Nb₄InC₂As (P6̄m2, #187); r²SCAN; density of states at the Fermi level: 0.42 per eV per atom
VRuSi (Ima2, #46); r²SCAN; density of states at the Fermi level: 0.56 per eV per atom
α-Dy; r²SCAN; density of states at the Fermi level: 0.87 per eV per atom
CrRhO₄ (Cmmm, #65); r²SCAN+U; density of states at the Fermi level: 0.19 per eV per atom
LaTaN2 (R-3m); r²SCAN; density of states at the Fermi level: 0.36 per eV per atom
Sc₅Sb₂P (Pnma, #62); r²SCAN; density of states at the Fermi level: 0.66 per eV per atom
B2 YbZn; r²SCAN; density of states at the Fermi level: 0.87 per eV per atom
La₈CoZn₂ (C2/m, #12); r²SCAN; density of states at the Fermi level: 0.90 per eV per atom
Sr₂Pt₂ZnAl (Ibam, #72); r²SCAN; density of states at the Fermi level: 0.44 per eV per atom
SrMgCu (Immm, #71); r²SCAN; density of states at the Fermi level: 0.57 per eV per atom
La₂AuGa₃Al₄ (P4̄m2, #115); r²SCAN; density of states at the Fermi level: 0.23 per eV per atom
Sc₃HfCu₄ (R3̄m, #166); r²SCAN; density of states at the Fermi level: 0.70 per eV per atom
NbNiIr2 (P4/mmm); r²SCAN; density of states at the Fermi level: 0.37 per eV per atom
La₅Ag₂Sb (I4/mcm, #140); r²SCAN; density of states at the Fermi level: 1.00 per eV per atom
Sc₂MgGaC (P4/mmm, #123); r²SCAN; density of states at the Fermi level: 0.53 per eV per atom
V₂WFe (P4/mmm, #123); r²SCAN; density of states at the Fermi level: 0.64 per eV per atom